Computed values

Compound	Space group	Case	Theory	Result
V₂Mn₃Al	P4/mmm	-	DFT-r2SCAN	modulus of elasticity in shear 79.0 GPa; Young modulus 181 GPa; Poisson's ratio 0.15; calculated density 5.89 g/cm³; bulk modulus of elasticity 85.9 GPa; universal elastic anisotropy index 0.38
Tl₃Pb₂CrSe₆	C2/m	-	r2SCAN+rVV10	Cr–Se nearest-neighbor distance 2.55 Å; Pb–Se nearest-neighbor distance 2.97 Å; Tl–Se nearest-neighbor distance 3.01 Å
olivine-type calcium thiosilicate	-	-	DFT-HSE06	calculated direct band gap 4.25 eV; calculated band-gap energy (incl. SOC) 4.25 eV
bismuth selenobromide	Pnma	-	r2SCAN+rVV10 shifted to the HSE06 gap	calculated optical absorption onset relative to E_g 0.20 eV; direct absorption onset at α = 10 μm⁻¹ 3.01 eV; direct absorption coefficient at 589 nm 0.00 per μm; limiting efficiency of a 0.5-micrometre-thick solar cell based on the direct absorption spectrum 12.7 %
URu₃B₂	P6/mmm	-	DFT-r2SCAN	magnetization M 0.2 μ_B/atom
Y₄SnBi₂	I4̄2d	Sn-119 Moessbauer spectrometry	r2SCAN+rVV10	δ(Sn) relative to CaSnO₃ or SnO₂ 1.80 mm/s; quadrupole splitting ΔE_Q of Sn -0.52 mm/s; EFG tensor eigenvalue V_zz for Sn 6.31 ×10²¹ V/m²; Sn quadrupolar asymmetry parameter η_Q 0.00
Y₆Pt₅Cu	Immm	-	DFT-r2SCAN	N(E_F) including spin-orbit coupling 0.59 per eV per atom; cohesive energy with SOC 5.60 eV/atom
Ti₂Pd₂Au₂InAl	P4̄m2	-	DFT-r2SCAN	5s-projected electron count per In site in the occupied bands 1.2; occupied In 5s band center relative to the Fermi level -6.59 eV; 5p-projected electron count per In site in the occupied bands 2.6; occupied In 5p band center relative to the Fermi level -3.43 eV; 3p-projected electron count per Al site in the occupied bands 2.6; occupied Al 3p band center relative to the Fermi level -3.74 eV